## clean Si(001)-(2×1) surface, reaction Si2H6(g) → Si2H5* + H* (dissociative adsorption) at neighbouring atoms of two dimers in one row (bare Si and bare Si), 2.36 nm² simulation cell
RPBE//r2SCAN+rVV10 results
remark: r2SCAN+rVV10 missed its lab check on barriers
transition-state energy relative to the adsorbed state: 0.11 eV
transition-state energy relative to the separated reactants: 0.25 eV
reverse activation barrier Ea(rev): 1.64 eV
overall kinetic barrier (largest cumulative energy climb between any state and a later one): 0.25 eV

## bare TiN(100) surface, reaction MoCp2H2 → MoH2(C5H5)* + C5H5* (MoCp2H2 = bis(cyclopentadienyl)dihydridomolybdenum), 1.16 nm² periodic slab model
RPBE//r2SCAN+rVV10 results
remark: r2SCAN+rVV10 missed its lab check on barriers; a higher saddle may lie on the way; crowded by its periodic images; the adsorbed molecule has a nearly broken bond
ΔE‡ (from the adsorbed state): 0.03 eV

## amorphous SiO2 film surface with an areal OH density of 4.1/nm², reaction O-H* + SiH(NMe2)3 → O-Si(NMe2)3* + H2 (SiH(NMe2)3 = tris(dimethylamino)silane), 1.45 nm² periodic slab model
ωB97M-V//r2SCAN+rVV10 results
remark: r2SCAN+rVV10 missed its lab check on barriers; one patch of a glass that a learned potential made; the slab has a lower form
ΔE‡ (from the adsorbed state): 1.54 eV
transition-state energy relative to the separated reactants: 0.31 eV

## model of the native oxide film on cobalt, wurtzite CoO(0001) with bridging OH at a surface density of 5.7 nm⁻², reaction O-H* + HfCp(OMe)3 → O-Hf(C5H5)(OMe)2* + MeOH (HfCp(OMe)3 = (cyclopentadienyl)trimethoxohafnium), 1.40 nm² periodic slab model
HSE06-D3(BJ)//r2SCAN+rVV10 results
remark: r2SCAN+rVV10 missed its lab check on barriers; includes a rearrangement of the surface
ΔE‡ (from the adsorbed state): 0.35 eV

## amorphous TiO2 film surface with an areal OH density of 4.1/nm², reaction C4H12NOSi* + H* → C4H13NOSi at a full inhibitor layer of bis(dimethylamino)dimethylsilane (bound by SiMe2(NMe2)2 + H* → SiC4H12N* + C2H7N; 2.0 per nm²), 1.46 nm² periodic slab model
r2SCAN+rVV10 results
remark: this method missed its lab check on layers' densities and losses; a higher saddle may lie on the way; one patch of a glass that a learned potential made
activation energy (E_act): 0.88 eV

## amorphous phase of Ta3N5, reaction Ta-N + H2O → Ta-OH + H-N of one molecule with one Ta-N bond, at the bond with the lowest TS energy found
PBE0-D3(BJ) on r2SCAN+rVV10 geometries results
remark: barely checked against measurements; a learned potential made the glass; probably about 0.2 eV too low, to judge by coupled cluster on molecules; the search is unsure in glasses with a metal; the molecule may have easier ways to react; the attacked bond doesn't fully break
reaction barrier measured from the molecule's most stable state beside the bond: 0.12 eV

## H-terminated Si(001)-(2×1), reaction Si2H6(g) + H* → Si2H5* + H2(g) (exchange with a surface group; the molecule's Si atom gives one of its own H atoms to the leaving group, and takes the surface's) at a surface Ge atom next to Ge, 2.36 nm² simulation cell
RPBE//r2SCAN+rVV10 results
remark: not checked against measurements
transition-state energy relative to the adsorbed state: 1.91 eV
transition-state energy relative to the separated reactants: 2.30 eV
energy barrier of the reverse surface reaction, from adsorbed products: 2.19 eV
overall kinetic barrier for reaction and desorption (largest cumulative climb between any state and a later one): 2.30 eV

## β-Si3N4(0001) with 6.0 Si-H/nm² and 6.0 NH/nm², reaction RuO4 → RuO4(H)* (in which the surface's Si-H bond parts, with what it took from the surface in brackets), 1.50 nm² periodic slab model
optB88-vdW//r2SCAN+rVV10 results
remark: r2SCAN+rVV10 missed its lab check on barriers; an electron probably moves on adsorption; the path was followed in a higher electronic state
ΔE‡ (from the adsorbed state): 0.43 eV

## (2×1) Ge(100) with one hydrogen atom chemisorbed on each atom of the surface dimers, etch step (*Ge)2(*GeH)GeH + HF(g) → (*Ge)(*GeH)GeHF + *GeH (HF breaking the Ge-Ge back bond), lateral cell size: 1.28 nm²
RPBE//r2SCAN+rVV10 results
remark: r2SCAN+rVV10 missed its lab check on barriers
intrinsic activation barrier (referenced to the adsorbed reactants): 1.67 eV
transition-state energy relative to the separated reactants: 1.68 eV
backward barrier: 1.02 eV

## amorphous GeO2, reaction Ge-O + H2O → Ge-OH + H-O of one molecule with one Ge-O bond, at the bond with the lowest transition state found
rev-vdW-DF2 on r2SCAN+rVV10 geometries results
remark: barely checked against measurements; a learned potential made the glass; probably about 0.2 eV too low, to judge by coupled cluster on molecules
reaction barrier measured from the molecule's most stable state beside the bond: 0.47 eV

## hydroxylated monoclinic ZrO2(-111) with 4.5×10¹⁴ cm⁻² bridging OH groups, reaction O-H* + SiH(NMe2)3 → O-SiH(NMe2)2* + HNMe2 (first ligand exchange), 1.33 nm² simulation cell
r2SCAN+rVV10 results
remark: this method missed its lab check on barriers; a more strongly bound state lies off this path
transition-state energy relative to the adsorbed state: 0.55 eV

## Ru(0001) at a terrace loading of 1.0 F/nm², etch step *RuO3 + *F → RuO3F(g) (the Ru is an adatom, and takes F from the terrace), in-plane supercell area: 1.01 nm2
RPBE//r2SCAN+rVV10 results
remark: not checked against measurements; other bonds change too
ΔE‡: 0.54 eV

## amorphous Al2O3 film surface with an areal OH density of 7.2/nm², reaction O-H* + Mo(PhEt)2 → O-Mo(PhEt)(PhEt·H)* (Mo(PhEt)2 = bis(ethylbenzene)molybdenum) at a full inhibitor layer of bis(dimethylamino)dimethylsilane (bound by SiMe2(NMe2)2 + H* → SiC4H12N* + C2H7N; 1.8 per nm²), less one molecule per cell,, 1.11 nm² periodic slab model
optB88-vdW//r2SCAN+rVV10 results
remark: not checked against measurements; an unconfirmed saddle; crowded by its periodic images; one patch of a glass that a learned potential made; the slab has a lower form
ΔE‡ (from the adsorbed state): 1.63 eV

## AlN(0001) with 3/4 ML NH2 and 1/4 ML NH3 on the top-layer Al atoms, reaction N-H* + Ru(EtCp)(dmpd) → N-Ru(EtCp)* + Hdmpd (Ru(EtCp)(dmpd) = (2,4-dimethylpentadienyl)(ethylcyclopentadienyl)ruthenium), 1.00 nm² periodic slab model
HSE06-D3(BJ)//r2SCAN+rVV10 results
remark: r2SCAN+rVV10 missed its lab check on barriers; a higher saddle may lie on the way; crowded by its periodic images; the polar slab has an unscreened field
ΔE‡ (from the adsorbed state): 2.97 eV
transition-state energy relative to the separated reactants: 2.14 eV

## amorphous-phase AlOF, ligand transfer F* + BCl3 → Cl* + BFCl2, which hands Cl to a top Al atom (originally bonded to 4 F and 2 O), in-plane supercell area: 1.39 nm2
rev-vdW-DF2//r2SCAN+rVV10 results
remark: r2SCAN+rVV10 missed its lab check on barriers; a lower path may exist; much of the barrier may be the way back from a partly reacted state; one site of one small amorphous model; the barrier may be largely the molecule's release from another site; the starting site has a lower form
ΔE‡ relative to the adsorbed state: 0.36 eV
transition-state energy relative to the separated reactants: 0.02 eV
transition-state energy relative to the adsorbed products: 0.77 eV
overall barrier height with desorption, max(Ej − Ei) for state j after state i: 0.51 eV

## otherwise H-covered 4H-SiC(0001) with bilayer steps, reaction NH3(g) → NH2* + H* (dissociative adsorption; NH2 goes to the Si atom and H to the C atom) at an atom of a step's edge and a top atom bonded to it (bare C and bare Si), 2.62 nm² cell
r2SCAN+rVV10 results
remark: this method missed its lab check on barriers
transition-state energy relative to the adsorbed state: 0.72 eV
transition-state energy relative to the separated reactants: -1.15 eV
reverse activation barrier Ea(rev): 2.41 eV

## bare C54-TiSi2(001), reaction SiMe3(NMe2) → C5H14NSi* + H* (by C-H scission; SiMe3(NMe2) = (dimethylamino)trimethylsilane), 1.57 nm² cell
r2SCAN+rVV10 results
remark: this method missed its lab check on barriers; includes a rearrangement of the surface; the slab has a lower form
ΔE‡ (from the adsorbed state): 0.96 eV

## amorphous Si2N2O (1.7 NH2/nm², 3.4 OH/nm², 3.4 NH/nm²), reaction O-H* + HfCp(NMe2)3 → O-Hf(NMe2)3* + CpH (HfCp(NMe2)3 = (cyclopentadienyl)tris(dimethylamido)hafnium), 1.18 nm² periodic slab model
optB88-vdW//r2SCAN+rVV10 results
remark: r2SCAN+rVV10 missed its lab check on barriers; its edge-sharing tetrahedra may be unusually reactive; one patch of a glass that a learned potential made; the slab has a lower form
ΔE‡ (from the adsorbed state): 0.86 eV
transition-state energy relative to the separated reactants: -0.29 eV

## fluorinated m-HfO2(-111), F areal density 18.3 × 10¹⁴ cm⁻², etch step *HfF5 + HCl(g) → *HfF5-Cl + H (on 1 F) (HCl splitting its H-Cl bond), in-plane supercell area: 1.31 nm2
rev-vdW-DF2//r2SCAN+rVV10 results
remark: not checked against measurements; the surface is metastable, as it has a lower form
ΔE‡ relative to the adsorbed state: 0.80 eV
transition-state energy relative to the separated reactants: 0.55 eV
overall barrier height, max(Ej − Ei) for state j after state i: 0.80 eV

## amorphous InGaZnO4 film surface with an areal OH density of 6.9/nm², reaction O-[C3H9Si]* + Ru(EtCp)2 → O-Ru(EtCp)* + [C3H9Si]EtCp (Ru(EtCp)2 = bis(ethylcyclopentadienyl)ruthenium) at a full inhibitor layer of (dimethylamino)trimethylsilane (bound by SiMe3(NMe2) + H* → SiC3H9* + C2H7N; 3.4 per nm²), 1.16 nm² periodic slab model
r2SCAN+rVV10 results
remark: not checked against measurements; crowded by its periodic images; from a constrained structure, not a true saddle; one patch of a glass that a learned potential made; the slab has a lower form
ΔE‡ (from the adsorbed state): 6.24 eV